Relaxed structures from a DFT study of TiCl4 adsorbed on Si-terminated C54-TiSi2(111) precovered with 5.9 I per nm²

They can include metastable forms and reference structures, such as a clean host or a free molecule. Learned potentials proposed many of the starting structures, and made any amorphous part.

A slab (Cl4I8Si48Ti25), relaxed in rev-vdW-DF2 with the first 30 atoms held:
85
Lattice="11.8869 0 0 -3.2621 11.4608 0 0 0 27.5" pbc="T T F"
Si 0.07 2.651 6
Si 6.014 2.651 6
Si 2.945 6.471 6
Si 8.889 6.471 6
Si -0.123 10.292 6
Si 5.82 10.292 6
Si 3.042 1.896 6.934
Si 8.986 1.896 6.934
Si -0.026 5.716 6.934
Si 5.917 5.716 6.934
Si 2.849 9.536 6.934
Si 8.792 9.536 6.934
Ti 5.072 0.384 7.256
Ti 11.016 0.384 7.256
Ti 2.004 4.204 7.256
Ti 7.947 4.204 7.256
Ti -1.065 8.024 7.256
Ti 4.879 8.024 7.256
Ti -0.968 3.448 8.19
Ti 4.975 3.448 8.19
Ti 1.907 7.269 8.19
Ti 7.85 7.269 8.19
Ti -1.162 11.089 8.19
Ti 4.782 11.089 8.19
Si 1.062 1.936 8.512
Si 7.005 1.936 8.512
Si 3.937 5.757 8.512
Si 9.88 5.757 8.512
Si 0.868 9.577 8.512
Si 6.812 9.577 8.512
Si 3.962 1.22 9.427
Si 9.921 1.216 9.437
Si 0.897 5.035 9.444
Si 6.841 5.026 9.439
Si -2.161 8.869 9.432
Si 3.787 8.852 9.443
Si 2.926 3.462 9.726
Si 8.825 3.464 9.708
Si -0.185 7.302 9.72
Si 5.794 7.269 9.732
Si 2.683 11.116 9.708
Si 8.672 11.102 9.724
Si -0.028 2.73 10.507
Si 2.856 6.529 10.501
Si 8.755 6.494 10.496
Si 5.743 10.36 10.501
Si 5.922 2.648 10.638
Si -0.2 10.313 10.64
Ti 1.967 1.144 11.098
Ti 7.982 1.16 11.097
Ti -1.076 5 11.099
Ti 4.857 4.954 11.113
Ti 1.835 8.798 11.088
Ti 7.732 8.776 11.1
Ti 4.97 0.381 11.976
Ti 10.927 0.414 11.967
Ti 1.911 4.239 11.96
Ti 7.818 4.161 11.972
Ti 4.812 8.045 11.978
Ti -1.111 8.08 12.005
Si 3.85 2.65 12.158
Si 9.854 2.712 12.233
Si 0.839 6.522 12.216
Si 6.727 6.481 12.209
Si -2.268 10.307 12.151
Si 3.716 10.335 12.204
Si 3.198 6.264 12.85
Si 9.028 6.414 12.832
Si 6.074 10.074 12.846
Si 0.319 2.432 12.855
Si 5.885 3.036 13.247
Si -0.239 10.741 13.246
I 0.078 7.62 14.611
I 3.011 11.411 14.576
I 9.074 3.75 14.671
I 1.417 3.676 14.835
I 7.252 11.233 14.848
I 4.284 7.486 14.876
I 5.303 3.569 15.684
Cl 8.029 7.537 15.704
I -0.792 11.248 15.696
Ti 8.534 7.102 17.79
Cl -1.605 5.789 17.853
Cl 6.818 6.122 18.715
Cl 8.966 8.993 18.789

A slab (Cl4I8Si48Ti25), relaxed in rev-vdW-DF2 with the first 30 atoms held:
85
Lattice="11.8869 0 0 -3.2621 11.4608 0 0 0 27.5" pbc="T T F"
Si 0.07 2.651 6
Si 6.014 2.651 6
Si 2.945 6.471 6
Si 8.889 6.471 6
Si -0.123 10.292 6
Si 5.82 10.292 6
Si 3.042 1.896 6.934
Si 8.986 1.896 6.934
Si -0.026 5.716 6.934
Si 5.917 5.716 6.934
Si 2.849 9.536 6.934
Si 8.792 9.536 6.934
Ti 5.072 0.384 7.256
Ti 11.016 0.384 7.256
Ti 2.004 4.204 7.256
Ti 7.947 4.204 7.256
Ti -1.065 8.024 7.256
Ti 4.879 8.024 7.256
Ti -0.968 3.448 8.19
Ti 4.975 3.448 8.19
Ti 1.907 7.269 8.19
Ti 7.85 7.269 8.19
Ti -1.162 11.089 8.19
Ti 4.782 11.089 8.19
Si 1.062 1.936 8.512
Si 7.005 1.936 8.512
Si 3.937 5.757 8.512
Si 9.88 5.757 8.512
Si 0.868 9.577 8.512
Si 6.812 9.577 8.512
Si 3.962 1.22 9.427
Si 9.921 1.216 9.437
Si 0.896 5.035 9.444
Si 6.841 5.026 9.439
Si -2.161 8.869 9.432
Si 3.787 8.852 9.443
Si 2.926 3.463 9.726
Si 8.825 3.463 9.708
Si -0.185 7.302 9.72
Si 5.794 7.269 9.732
Si 2.683 11.116 9.708
Si 8.672 11.102 9.723
Si -0.027 2.73 10.507
Si 2.856 6.529 10.501
Si 8.755 6.493 10.496
Si 5.743 10.36 10.5
Si 5.923 2.649 10.639
Si -0.199 10.313 10.639
Ti 1.967 1.145 11.097
Ti 7.983 1.159 11.096
Ti -1.076 4.999 11.1
Ti 4.856 4.955 11.112
Ti 1.835 8.798 11.088
Ti 7.733 8.775 11.1
Ti 4.971 0.382 11.975
Ti 10.928 0.412 11.966
Ti 1.911 4.239 11.961
Ti 7.817 4.161 11.972
Ti 4.812 8.046 11.977
Ti -1.11 8.08 12.005
Si 3.85 2.651 12.158
Si 9.853 2.709 12.235
Si 0.84 6.522 12.215
Si 6.725 6.48 12.21
Si -2.266 10.308 12.151
Si 3.716 10.335 12.202
Si 9.024 6.419 12.833
Si 6.074 10.075 12.845
Si 0.32 2.43 12.854
Si 3.198 6.265 12.85
Si 5.881 3.044 13.249
Si -0.236 10.743 13.244
I 0.081 7.626 14.612
I 3.018 11.418 14.574
I 9.069 3.727 14.666
I 1.411 3.68 14.835
I 7.268 11.214 14.848
I 4.288 7.489 14.875
I 5.303 3.577 15.688
I -0.782 11.261 15.692
Cl 8.039 7.473 15.758
Cl -1.532 5.657 17.795
Ti 8.686 7.071 17.814
Cl 9.308 8.957 18.718
Cl 6.998 6.222 18.903

A slab (Cl4I8Si48Ti25), relaxed in rev-vdW-DF2 with the first 30 atoms held:
85
Lattice="11.8869 0 0 -3.2621 11.4608 0 0 0 27.5" pbc="T T F"
Si 0.07 2.651 6
Si 6.014 2.651 6
Si 2.945 6.471 6
Si 8.889 6.471 6
Si -0.123 10.292 6
Si 5.82 10.292 6
Si 3.042 1.896 6.934
Si 8.986 1.896 6.934
Si -0.026 5.716 6.934
Si 5.917 5.716 6.934
Si 2.849 9.536 6.934
Si 8.792 9.536 6.934
Ti 5.072 0.384 7.256
Ti 11.016 0.384 7.256
Ti 2.004 4.204 7.256
Ti 7.947 4.204 7.256
Ti -1.065 8.024 7.256
Ti 4.879 8.024 7.256
Ti -0.968 3.448 8.19
Ti 4.975 3.448 8.19
Ti 1.907 7.269 8.19
Ti 7.85 7.269 8.19
Ti -1.162 11.089 8.19
Ti 4.782 11.089 8.19
Si 1.062 1.936 8.512
Si 7.005 1.936 8.512
Si 3.937 5.757 8.512
Si 9.88 5.757 8.512
Si 0.868 9.577 8.512
Si 6.812 9.577 8.512
Si 3.965 1.219 9.43
Si 9.912 1.216 9.428
Si 0.902 5.04 9.444
Si 6.837 5.041 9.434
Si -2.17 8.866 9.43
Si 3.788 8.856 9.442
Si 2.924 3.46 9.727
Si 8.825 3.475 9.706
Si -0.186 7.303 9.712
Si 5.8 7.278 9.732
Si 2.686 11.111 9.71
Si 8.672 11.109 9.729
Si -0.008 2.741 10.515
Si 2.862 6.539 10.507
Si 5.746 10.361 10.516
Si 5.909 2.653 10.585
Si 8.79 6.491 10.559
Si -0.204 10.31 10.64
Ti 1.976 1.145 11.103
Ti 7.965 1.163 11.092
Ti 4.854 4.946 11.106
Ti -1.066 4.997 11.107
Ti 1.839 8.806 11.089
Ti 7.744 8.765 11.123
Ti 4.971 0.385 11.976
Ti 10.926 0.4 11.978
Ti 1.905 4.236 11.967
Ti 7.895 4.205 12.016
Ti 4.791 8.045 11.978
Ti -1.147 8.052 11.978
Si 9.898 2.701 12.088
Si 3.837 2.663 12.166
Si 0.84 6.532 12.211
Si 6.717 6.466 12.159
Si -2.257 10.309 12.154
Si 3.722 10.347 12.214
Si 0.306 2.426 12.873
Si 3.201 6.241 12.853
Si 6.08 10.047 12.866
Si 5.96 2.913 13.102
Si 8.888 6.643 13.071
Si -0.227 10.722 13.246
Cl 8.813 3.686 14.434
I 0.08 7.606 14.59
I 3.01 11.412 14.596
I 1.364 3.694 14.851
I 4.253 7.5 14.853
I 7.221 11.224 14.855
I 5.475 3.686 15.609
I 8.154 6.955 15.635
I -0.786 11.263 15.681
Ti 8.24 4.128 16.782
Cl 8.22 1.976 17.316
Cl 10.342 4.583 17.319
Cl 7.117 5.032 18.468

A slab (Cl4I8Si48Ti25), relaxed in rev-vdW-DF2 with the first 30 atoms held:
85
Lattice="11.8869 0 0 -3.2621 11.4608 0 0 0 27.5" pbc="T T F"
Si 0.07 2.651 6
Si 6.014 2.651 6
Si 2.945 6.471 6
Si 8.889 6.471 6
Si -0.123 10.292 6
Si 5.82 10.292 6
Si 3.042 1.896 6.934
Si 8.986 1.896 6.934
Si -0.026 5.716 6.934
Si 5.917 5.716 6.934
Si 2.849 9.536 6.934
Si 8.792 9.536 6.934
Ti 5.072 0.384 7.256
Ti 11.016 0.384 7.256
Ti 2.004 4.204 7.256
Ti 7.947 4.204 7.256
Ti -1.065 8.024 7.256
Ti 4.879 8.024 7.256
Ti -0.968 3.448 8.19
Ti 4.975 3.448 8.19
Ti 1.907 7.269 8.19
Ti 7.85 7.269 8.19
Ti -1.162 11.089 8.19
Ti 4.782 11.089 8.19
Si 1.062 1.936 8.512
Si 7.005 1.936 8.512
Si 3.937 5.757 8.512
Si 9.88 5.757 8.512
Si 0.868 9.577 8.512
Si 6.812 9.577 8.512
Si 3.962 1.219 9.427
Si 9.921 1.216 9.437
Si 0.898 5.035 9.444
Si 6.842 5.027 9.439
Si -2.161 8.87 9.432
Si 3.787 8.852 9.443
Si 2.927 3.462 9.726
Si 8.826 3.464 9.707
Si -0.185 7.302 9.722
Si 5.794 7.269 9.73
Si 2.683 11.115 9.709
Si 8.672 11.103 9.726
Si -0.027 2.73 10.507
Si 2.856 6.527 10.502
Si 8.756 6.497 10.496
Si 5.743 10.362 10.502
Si 5.921 2.648 10.636
Si -0.2 10.311 10.639
Ti 1.968 1.144 11.099
Ti 7.981 1.162 11.097
Ti -1.074 5 11.097
Ti 4.858 4.954 11.113
Ti 1.836 8.797 11.089
Ti 7.732 8.777 11.099
Ti 4.97 0.379 11.978
Ti 10.925 0.417 11.97
Ti 1.913 4.239 11.96
Ti 7.819 4.159 11.969
Ti 4.815 8.044 11.978
Ti -1.112 8.079 12.008
Si 3.852 2.651 12.158
Si 9.857 2.717 12.231
Si 0.84 6.522 12.223
Si 6.734 6.481 12.208
Si -2.271 10.307 12.152
Si 3.717 10.334 12.207
Si 9.036 6.399 12.832
Si 6.076 10.071 12.846
Si 0.321 2.433 12.856
Si 3.199 6.266 12.851
Si 5.89 3.029 13.246
Si -0.241 10.737 13.245
I 0.078 7.609 14.619
I 3 11.396 14.581
I 9.084 3.783 14.676
I 1.433 3.667 14.833
I 7.219 11.264 14.848
I 4.298 7.48 14.876
I 5.309 3.558 15.685
Cl 8.147 7.624 15.659
I -0.802 11.238 15.694
Ti 8.068 7.376 17.832
Cl 8.257 5.253 18.302
Cl 6.144 8.158 18.52
Cl -2.169 8.503 18.708

A slab (Cl4I8Si48Ti25), relaxed in rev-vdW-DF2 with the first 30 atoms held:
85
Lattice="11.8869 0 0 -3.2621 11.4608 0 0 0 27.5" pbc="T T F"
Si 0.07 2.651 6
Si 6.014 2.651 6
Si 2.945 6.471 6
Si 8.889 6.471 6
Si -0.123 10.292 6
Si 5.82 10.292 6
Si 3.042 1.896 6.934
Si 8.986 1.896 6.934
Si -0.026 5.716 6.934
Si 5.917 5.716 6.934
Si 2.849 9.536 6.934
Si 8.792 9.536 6.934
Ti 5.072 0.384 7.256
Ti 11.016 0.384 7.256
Ti 2.004 4.204 7.256
Ti 7.947 4.204 7.256
Ti -1.065 8.024 7.256
Ti 4.879 8.024 7.256
Ti -0.968 3.448 8.19
Ti 4.975 3.448 8.19
Ti 1.907 7.269 8.19
Ti 7.85 7.269 8.19
Ti -1.162 11.089 8.19
Ti 4.782 11.089 8.19
Si 1.062 1.936 8.512
Si 7.005 1.936 8.512
Si 3.937 5.757 8.512
Si 9.88 5.757 8.512
Si 0.868 9.577 8.512
Si 6.812 9.577 8.512
Si 3.976 1.229 9.432
Si 9.924 1.211 9.443
Si 0.909 5.036 9.437
Si 6.837 5.04 9.427
Si -2.172 8.847 9.439
Si 3.771 8.856 9.444
Si 2.922 3.462 9.724
Si 8.82 3.475 9.708
Si -0.187 7.284 9.708
Si 5.801 7.283 9.726
Si 2.689 11.122 9.721
Si 8.669 11.09 9.732
Si -0.006 2.721 10.502
Si 2.848 6.551 10.507
Si -0.258 10.314 10.494
Si 5.729 10.348 10.501
Si 5.937 2.672 10.638
Si 8.797 6.47 10.638
Ti 1.983 1.135 11.1
Ti 7.971 1.157 11.089
Ti -1.03 4.981 11.096
Ti 4.843 4.964 11.099
Ti 1.8 8.82 11.098
Ti 7.73 8.775 11.113
Ti 5.026 0.44 12.007
Ti 10.948 0.406 11.979
Ti 1.915 4.235 11.967
Ti 7.845 4.201 11.976
Ti -1.194 7.982 11.971
Ti 4.785 8.059 11.96
Si 3.868 2.667 12.151
Si 9.854 2.696 12.203
Si 0.842 6.533 12.233
Si 6.726 6.471 12.158
Si -2.286 10.301 12.21
Si 3.712 10.343 12.223
Si 0.326 2.433 12.847
Si 6.069 10.087 12.849
Si 0.015 10.233 12.829
Si 3.194 6.252 12.855
Si 5.901 3.094 13.244
Si 8.76 6.86 13.249
I 9.15 3.776 14.575
I 2.931 11.423 14.624
I 0.067 7.577 14.669
I 1.499 3.603 14.847
I 4.297 7.492 14.835
I 7.146 11.31 14.877
I 5.349 3.605 15.693
I 8.183 7.397 15.686
Cl -1.007 11.371 15.658
Ti -0.601 10.998 17.777
Cl 1.032 9.554 17.949
Cl 3.213 1.435 18.702
Cl -2.425 10.21 18.682

A slab (I8Si48Ti24), relaxed in rev-vdW-DF2 with the first 30 atoms held:
80
Lattice="11.8869 0 0 -3.2621 11.4608 0 0 0 27.5" pbc="T T F"
Si 0.07 2.651 6
Si 6.014 2.651 6
Si 2.945 6.471 6
Si 8.889 6.471 6
Si -0.123 10.292 6
Si 5.82 10.292 6
Si 3.042 1.896 6.934
Si 8.986 1.896 6.934
Si -0.026 5.716 6.934
Si 5.917 5.716 6.934
Si 2.849 9.536 6.934
Si 8.792 9.536 6.934
Ti 5.072 0.384 7.256
Ti 11.016 0.384 7.256
Ti 2.004 4.204 7.256
Ti 7.947 4.204 7.256
Ti -1.065 8.024 7.256
Ti 4.879 8.024 7.256
Ti -0.968 3.448 8.19
Ti 4.975 3.448 8.19
Ti 1.907 7.269 8.19
Ti 7.85 7.269 8.19
Ti -1.162 11.089 8.19
Ti 4.782 11.089 8.19
Si 1.062 1.936 8.512
Si 7.005 1.936 8.512
Si 3.937 5.757 8.512
Si 9.88 5.757 8.512
Si 0.868 9.577 8.512
Si 6.812 9.577 8.512
Si 3.962 1.22 9.427
Si 9.918 1.217 9.436
Si 0.895 5.034 9.445
Si 6.843 5.027 9.441
Si -2.16 8.87 9.432
Si 3.785 8.852 9.441
Si 2.925 3.462 9.726
Si 8.827 3.466 9.71
Si -0.185 7.303 9.723
Si 5.792 7.268 9.726
Si 2.684 11.116 9.709
Si 8.669 11.103 9.721
Si -0.03 2.728 10.508
Si 2.854 6.524 10.498
Si 8.761 6.498 10.506
Si 5.738 10.359 10.495
Si 5.923 2.649 10.633
Si -0.197 10.311 10.639
Ti 1.966 1.144 11.097
Ti 7.983 1.16 11.102
Ti -1.076 5 11.105
Ti 4.857 4.954 11.113
Ti 1.837 8.794 11.091
Ti 7.729 8.779 11.095
Ti 4.971 0.382 11.975
Ti 10.928 0.413 11.966
Ti 1.914 4.241 11.963
Ti 7.816 4.159 11.973
Ti 4.815 8.048 11.969
Ti -1.114 8.078 12.011
Si -2.264 10.31 12.144
Si 3.849 2.65 12.155
Si 9.853 2.711 12.237
Si 0.837 6.523 12.224
Si 6.729 6.482 12.201
Si 3.712 10.332 12.205
Si 3.195 6.285 12.846
Si 6.066 10.085 12.837
Si 0.317 2.434 12.857
Si 9.022 6.41 12.851
Si 5.889 3.016 13.243
Si -0.236 10.741 13.242
I 0.074 7.622 14.624
I 3.015 11.393 14.577
I 9.07 3.788 14.685
I 1.429 3.677 14.83
I 4.363 7.469 14.871
I 7.294 11.167 14.851
I 5.293 3.517 15.684
I -0.769 11.276 15.688
